DFT-PBE predicts that WMo4 (space group I4/mmm) has an enthalpy of formation of 0.3 eV/atom. SevenNet-0+D3(BJ) (machine-learned potential) gives Mg₂CdSnO₄ (space group #6) an enthalpy of formation of -1.9 eV/atom. DFT (LDA) gives In₃Al₃PAs₅ (space group #8) (remark: doubtful: it includes the strain energy of another functional's geometry) an enthalpy of formation of -0.3 eV/atom. DFT-PBE predicts that Sr₂TiSnO₆ (space group #127) has an enthalpy of formation of -2.7 eV/atom. PET-MAD-S 1.6+D3(BJ) (machine-learned potential) predicts that Sc₅YN₆ (space group #12) has an enthalpy of formation of -2.2 eV/atom. MACE-MPA-0 (machine-learned potential) gives LaTiGe₃ (space group #194) an enthalpy of formation of -0.7 eV/atom. PET-OMat-S (machine-learned potential) gives Cd2SiGeAs4 (space group I-4) an enthalpy of formation of -0.1 eV/atom. DFT-r2SCAN gives Ti₄S₅Se₃ (space group #156) (P3m1 chemical order, 25% hetero-pairs) (remark: doubtful: it includes the strain energy of another functional's geometry) an enthalpy of formation of -1.3 eV/atom.